Computed values

clean (100)-oriented TiN surface, F atom (in C2F3O2; bonded to C; one of 3 alike) of reacted CF3COOH (split into C2F3O2 (on Ti) and H (on N)), coverage 0.86 per nm²
functional: r2SCAN ΔSCF on r2SCAN+rVV10 geometries
remark: not checked against measurements; other products may be lower
initial-state contribution to the fluorine 1s chemical shift from fluorine bonded to carbon in CF3COOH vapour, corrected by adding the adsorbate-free substrate's work function: -1.04 eV